formula	space group	functional	bulk modulus K [GPa]
BiBa6P3	P21/m	r2SCAN+rVV10	29
Al3Sc9O2	P-3m1	r2SCAN	91
Au4Er	I4/m	r2SCAN	132
ZrMgTeO6	P-31c	r2SCAN	121
Ru2Sr4O9	P321	r2SCAN	95
Cu2Rh3Ba	P6/mmm	r2SCAN	125
FeCaB4	Cmmm	r2SCAN	181
Ir2LaSrGe4	Amm2	r2SCAN	103
SnAgLaSr	F-43m	r2SCAN	46
PtLa2Si3	P6/mmm	r2SCAN	103
Ba4SnTe5	I4/mmm	r2SCAN+rVV10	34
C7H13O8N	P1	r2SCAN+rVV10	23